[DFT (r2SCAN)] wurtzite Al0.75Sc0.25N alloyed with Y at 8.33% of the cation sites, (0001) film, in-plane biaxial strain +3%, a single quasi-random Al32Sc12Y4N48 configuration (remark: not checked against measurements): longitudinal acoustic velocity along c (open circuit) = 8.31 km/s